First-principles data

Fe2RhPt in #47 was studied in r2SCAN, where its N(EF) equals 0.54 per eV per atom.
La2Au3Zn4Ga in #115 was studied in r2SCAN, where its density of states at the Fermi level with spin-orbit coupling equals 0.59 per eV per atom.
Hf3GeB in #63 was studied in r2SCAN, where its formation energy equals -0.68 eV per atom.
PaGeO4Cl in #12 was studied in r2SCAN, where its c-axis hole effective mass equals 0.65 m0 and its mh* normal to the bc plane equals 46 m0.
Within HSE06, RbCuH2 in #227 is found to have a computed lowest direct bandgap of 3.75 eV and a computed band-gap energy (incl. SOC) of 3.58 eV.
K2TaF6 in P42/mnm was studied in r2SCAN, where its formation energy equals -3.22 eV per atom.
Within r2SCAN+rVV10, C13H8CuN4O6 in P-1 is found to have an effective mass of holes at an angle of 20° to [011] of 6.4 m0, an effective mass of holes at an angle of 5° to [11−1] of 11 m0 and a hole mass 20° off the bc-plane normal of 20 m0.
Nb2Ir2In in #127 was studied in r2SCAN, where its density of states at the Fermi level with spin-orbit coupling equals 0.53 per eV per atom.
Within r2SCAN, SrPd(SO4)2 in #148 is found to have a 15 component of the elastic stiffness tensor in Voigt notation of -2.9 GPa.
Within r2SCAN, zinc selenite in #61 is found to have an average Bader volume per Zn atom of 10.2 Å3, an average Bader volume per Se atom of 15.0 Å3 and an average Bader volume per O atom of 14.1 Å3.
BaAuGa2 in #166 was studied in r2SCAN, where its optical absorption per unit volume of a small spherical particle in water between 400 and 700 nm equals 21 μm²/μm³ and its optical absorption per unit volume of a small spherical particle in water between 700 and 1350 nm equals 8.5 μm²/μm³.
YPdGa5 in #123 was studied in r2SCAN, where its computed VBM–CBM gap equals 0.00 eV.
La3FeAl3Si2 in #189 was studied in r2SCAN, where its formation energy equals -0.54 eV per atom.
ScRhPtGa in #119 was studied in r2SCAN, where its average interband contribution to Im(ε) in the 800–2500 nm range equals 18.
Within HSE06, Li5ReO6 in #12 is found to have a computed lowest direct bandgap of 3.72 eV, a computed band-gap energy (incl. SOC) of 3.54 eV and a computed minimum direct band gap with spin-orbit coupling of 3.63 eV.
Within r2SCAN, Ag4In3 in #139 is found to have an ε′(633 nm) of -20 and an optical dielectric constant (imaginary part, 633 nm) of 20.
sodium triborate in #33 was studied in r2SCAN + SOC, where its VB spin splitting equals 2 meV and its SOC-induced conduction-band spin splitting equals 0.00 meV.
Within r2SCAN+rVV10, Al3Te4 in #166 is found to have a hyperbolic spectral bandwidth Δ(ħω) of 0.58 eV and an average interband contribution to Im(ε) in the 800–2500 nm range of 6.8.
Cu2PS5 in P1 was studied in r2SCAN+rVV10, where its bulk modulus B0 equals 32 GPa.
KPaVO4 in #74 was studied in r2SCAN+U, where its ⟨q_Bader⟩(K) equals 0.83 e, its ⟨q_Bader⟩(Pa) equals 2.84 e, its ⟨q_Bader⟩(V) equals 1.54 e and its ⟨q_Bader⟩(O) equals -1.30 e.
manganese tetrathiomolybdate in #35 was studied in r2SCAN+rVV10, where its electron effective mass along c equals 0.96 m0, its electron effective mass along a equals 1.0 m0 and its electron effective mass along b equals 1.6 m0.
V4Ru5Ge in #123 was studied in r2SCAN, where its reflectivity at 450 nm equals 62 %, its reflectivity at 550 nm equals 59 %, its reflectivity at 633 nm equals 58 % and its reflectivity at 650 nm equals 58 %.
Y3RhIr2Zn2In in #38 was studied in r2SCAN, where its ρ × λ (worst axis) equals 22.2 ×10⁻¹⁶ Ω m².
Hf6TiIn in P4/mmm was studied in r2SCAN, where its interband part of Im ε(ω) at a photon energy of 3 eV equals 12 and its interband part of Im ε(ω) at a photon energy of 5 eV equals 8.9.
Within r2SCAN, La2Pt4CuSn3 in #115 is found to have a ρ × λ (worst axis) of 41.6 ×10⁻¹⁶ Ω m².
Within r2SCAN+rVV10, K2AuBr2Cl2 in #69 is found to have an effective mass of holes in the b direction of 0.67 m0 and a c-axis hole effective mass of 5.3 m0.
Within r2SCAN, TiVIr2 in #123 is found to have a reflectivity at 450 nm of 59 %, a reflectivity at 550 nm of 59 %, a reflectivity at 633 nm of 55 % and a reflectivity at 650 nm of 54 %.
Within r2SCAN, Zr3RhS in #63 is found to have an ε′(633 nm) of -1.6 and an optical dielectric constant (imaginary part, 633 nm) of 21.
BaSnGe in #156 was studied in r2SCAN, where its computed VBM–CBM gap equals 0.08 eV.
Within r2SCAN+rVV10, GdTa6Cl18 in #148 is found to have a spin splitting between the valence band edges of 1.21 eV and a conduction band edge splitting ΔEc between spin channels of 1.19 eV.
C4H8N2O5 in #14 was studied in r2SCAN+rVV10, where its first-neighbor distance r(H–O) equals 0.97 Å, its first-neighbor distance r(H–N) equals 1.04 Å, its first-neighbor distance r(C–H) equals 1.09 Å and its first-neighbor distance r(C–O) equals 1.22 Å.
Ca3YSe4 in Cmmm was studied in r2SCAN+rVV10, where its interband part of Im ε(ω) at a photon energy of 0.5 eV equals 0.08, its interband part of Im ε(ω) at a photon energy of 0.75 eV equals 0.05, its interband part of Im ε(ω) at a photon energy of 1 eV equals 1.7, its interband part of Im ε(ω) at a photon energy of 1.25 eV equals 0.91, its interband part of Im ε(ω) at a photon energy of 1.5 eV equals 0.58 and its interband part of Im ε(ω) at a photon energy of 2 eV equals 0.49.